- RhCo, (110) film, about 9 Å thick ({100} on the underlying cubic axes), with Nb for the outermost Co: MS-B86bl electronic density of states near the Fermi level (within about 0.2 eV) 0.989 states/eV per atom, electron spin polarization in an energy window around EF -14.77 %, largest on-site spin moment 1.999 Bohr magnetons
- In2BiTe (space group Cmcm): SG4 electronic density of states near the Fermi level (within about 0.2 eV) 0.324 states/eV per atom
- Y2ZrAs3 (space group I4/mmm), (110) surface, 11.3 Å film: HSEsol electronic density of states near the Fermi level (within about 0.2 eV) 0.242 states/eV per atom
- USiSe (space group I4/mmm), (100) surface plane, 7.7 Å film: MS-B86bl electronic density of states near the Fermi level (within about 0.2 eV) 1.276 states/eV per atom, electron spin polarization in an energy window around EF 82.29 %, largest on-site spin moment 2.290 Bohr magnetons
- ZrGaSe (space group P4/nmm), (100) surface plane, 3.7 Å film: HISS electronic density of states near the Fermi level (within about 0.2 eV) 0.365 states/eV per atom
- La6CN2 (space group P-1), (110) surface plane, 12.4 Å film: HISS (remark: doubtful: the cells may differ in a second way, such as a distortion that only some of them made, so their differences needn't come from the stated change) electronic density of states near the Fermi level (within about 0.2 eV) 0.892 states/eV per atom
- TiNb2Zn6 (space group P6/mmm), (10-10) surface, 6.3 Å film: TM electronic density of states near the Fermi level (within about 0.2 eV) 0.984 states/eV per atom
- LaScP (space group I4/mmm), (100) surface plane, 4.2 Å film: HISS+SOC electronic density of states near the Fermi level (within about 0.2 eV) 1.098 states/eV per atom
- VMo2C2 (space group R-3m): PBEsol electronic density of states near the Fermi level (within about 0.2 eV) 0.536 states/eV per atom, Hill shear modulus 135.2 GPa, aggregate Young's modulus Y (VRH) 352.7 GPa, elastic stiffness constant C11 527.8 GPa, elastic stiffness constant C12 157.7 GPa, elastic stiffness constant C13 213.4 GPa
- Li2MgIn (space group Fm-3m), (110) surface plane, 11.7 Å film: HSE12s+SOC (remark: doubtful) electronic density of states near the Fermi level (within about 0.2 eV) 0.320 states/eV per atom
- HfZrSi2 (space group P4/mmm), (110) surface, 10.6 Å film: r2SCAN (remark: doubtful) electronic density of states near the Fermi level (within about 0.2 eV) 0.229 states/eV per atom
- Sc2ZrAl5 (space group I4/mmm), (100) surface plane, 6.1 Å film: HSE06 electronic density of states near the Fermi level (within about 0.2 eV) 0.445 states/eV per atom
- Pt2B, (10-11) film, about 10 Å thick, with Pd for the outermost Pt: PBEsol electronic density of states near the Fermi level (within about 0.2 eV) 0.340 states/eV per atom
- Co2Ni7, (11-20) slab, about 8 Å thick ({211} on the underlying cubic axes): r2SCAN electronic density of states near the Fermi level (within about 0.2 eV) 0.934 states/eV per atom, electron spin polarization in an energy window around EF -73.96 %, largest on-site spin moment 2.046 Bohr magnetons
- Pd4AuIn (space group C2/m): MGGAC electronic density of states near the Fermi level (within about 0.2 eV) 0.385 states/eV per atom
- CoFe (space group Pm-3m): HSE12s electronic density of states near the Fermi level (within about 0.2 eV) 0.113 states/eV per atom, electron spin polarization in an energy window around EF 88.90 %, largest on-site spin moment 3.421 Bohr magnetons; vs experiment: ordered moment = 2.8 μB (for Fe, ordered alloy, approximate, neutron diffraction and magnetization)
- Mg4Rh3Cu (space group I4/mmm): r2SCAN+rVV10 electronic density of states near the Fermi level (within about 0.2 eV) 0.326 states/eV per atom
- SrCo2Ga2 (space group P4/nmm): OFR2 electronic density of states near the Fermi level (within about 0.2 eV) 0.626 states/eV per atom
- SrLaAu3 (space group Cmcm), (001) surface plane, 4.6 Å film: WC electronic density of states near the Fermi level (within about 0.2 eV) 0.709 states/eV per atom
- NiCu5 (space group Amm2), (010) surface plane, 6.3 Å film: vdW-DF2 electronic density of states near the Fermi level (within about 0.2 eV) 0.433 states/eV per atom
- Ir3Rh (space group Pm-3m), (111) surface, 8.8 Å film: r2SCAN (remark: doubtful) electronic density of states near the Fermi level (within about 0.2 eV) 1.099 states/eV per atom
- Ta5W4Al (space group P4/mmm), (110) surface plane, 4.6 Å film: r2SCAN electronic density of states near the Fermi level (within about 0.2 eV) 1.168 states/eV per atom
- GdRu2B2 (space group Fddd), (001) surface, 4.9 Å film: r2SCAN electronic density of states near the Fermi level (within about 0.2 eV) 0.430 states/eV per atom, electron spin polarization in an energy window around EF 6.09 %, largest on-site spin moment 6.803 Bohr magnetons
- WIr3Co2 (space group C2/m): PBEsol electronic density of states near the Fermi level (within about 0.2 eV) 1.136 states/eV per atom, electron spin polarization in an energy window around EF -21.56 %, Hill shear modulus 174.0 GPa, aggregate Young's modulus Y (VRH) 440.3 GPa, largest on-site spin moment 1.088 Bohr magnetons, Poisson's ratio (Hill) 0.266